crystal, space group, case, functional, remark, log10 of the vacancies per host atom needed to trap half of the C (100 °C), log10 of the vacancies per host atom needed to trap half of the C (400 °C), log10 of the vacancies per host atom needed to trap half of the C (800 °C)
Pd2Si (palladium silicide), P-62m, "one C atom captured by the Si monovacancy, the lowest of the inequivalent Si sites", r2SCAN+rVV10 on rescaled r2SCAN geometries, not checked against measurements, -11.6, -7.0, -5.0